Formula; System; Theory; Energy relative to the unstrained cell [meV/atom]; Shear stress [GPa]
B1 aluminum nitride; +2.4% shear strain between [001] and [110]; MACE-MPA-0 (machine-learned potential); 4.361; 7.029